α-cristobalite SiO2(101) with 4.9 single silanols per nm², band of the antisymmetric Hf-Cl stretch of Cl bonded to Hf (one mode per cell) at the reacting site before the step O-HfCl3* + H2S → O-HfCl2(SH)* + HCl (earlier: HfCl4 binds at O-H and loses Cl as HCl), 1.6 nm² cell by r2SCAN+rVV10 => mean length of the stretching bonds 2.367 Å, Cartesian force constant between the bond's two atoms (along the bond) 12.0 eV/Å²
β-Si3N4(0001) with 6.0 NH2 and 6.0 NH per nm², band of the N-H stretch of hydrogen-bonded NH2 bonded to two Si (the lower in wavenumber of 2 such; one mode per cell) at the reacting site before the step N-MoF5* + NH3 → N-MoF4(NH2)* + HF (earlier: MoF6 binds at N-H and loses F as HF; one surface proton had also moved), 1.5 nm² cell by r2SCAN+rVV10 => mean length of the stretching bonds 1.049 Å, Cartesian force constant between the bond's two atoms (along the bond) 28.6 eV/Å², hydrogen-bond length from H to N 1.95 Å
AlN(10-10), with one F on each top Al and one H on each top N, band of the Al-F stretch of F bonded to Al (one mode per cell), lateral cell size 0.9 nm² by r2SCAN+rVV10 => mean length of the stretching bonds 1.664 Å, Cartesian force constant between the bond's two atoms (along the bond) 24.8 eV/Å², share of the named motion in the band 80 %
hydroxylated bixbyite In2O3(111) surface with 3.4 bridging OH/nm², band of the O-H stretch of OH bonded to Hf and In (one mode per cell) at the reacting site after the step O-H* + HfCl4 → O-HfCl3* + HCl, lateral cell size 1.8 nm² by rev-vdW-DF2 (remark: the product may have lower forms) => mean length of the stretching bonds 0.976 Å
bare (0001)-oriented Ru, band of the N-H stretch of NH bonded to N and two Ru (one mode per cell) at the reacting site after the step N2H4 → NHNH2* + H* (N2H4 dissociates at a bond to H), lateral cell size 1.0 nm² by rev-vdW-DF2 (remark: the product may have lower forms) => mean length of the stretching bonds 1.029 Å
clean (-111) surface of HfO2 in the monoclinic phase, band of the C-H stretch of CH3 bonded to N (mixed with the symmetric C-H stretch of CH3 bonded to Si; the 2nd highest in wavenumber of 3 such; one mode per cell) at the reacting site after the step SiMe3(NMe2) → SiMe3* + NMe2*, lateral cell size 1.3 nm² by rev-vdW-DF2 (remark: the product may have lower forms) => mean length of the stretching bonds 1.104 Å
clean Si0.25Ge0.75(001)-2×1, band of the Si-H stretch of SiH bonded to two Cl and Si (one mode per cell) at the reacting site after the step SiH2Cl2(g) → SiHCl2* + H* (at the two atoms of one dimer (bare Si and bare Si)), 2.5 nm² cell by r2SCAN+rVV10 (remark: the product may have lower forms) => mean length of the stretching bonds 1.481 Å, Cartesian force constant between the bond's two atoms (along the bond) 17.1 eV/Å²
H-terminated Ge(111) (one H per surface Ge atom), band of the symmetric Hf-Cl stretch of Cl bonded to Hf (one mode per cell) at the reacting site after the step Ge-H* + HfCl4 → Ge-HfCl3* + HCl, lateral cell size 1.2 nm² by rev-vdW-DF2 (remark: the product may have lower forms) => mean length of the stretching bonds 2.308 Å